DFT results

Mo2P3 [P-6m2], +1.5% biaxial strain in the (0001) plane
functional: WC
theoretical band gap Eg: 0.00 eV

CoPdNi2 [R3m]
functional: GGA-PBEsol
theoretical band gap Eg: 0.00 eV

Ga3AlPN3 [Pm], +1.6% uniaxial strain along [100]
functional: HISS
theoretical band gap Eg: 1.27 eV

Ca2PdAu [Fm-3m], +0.5% biaxial strain in the (110) plane
functional: r²SCAN
theoretical band gap Eg: 0.00 eV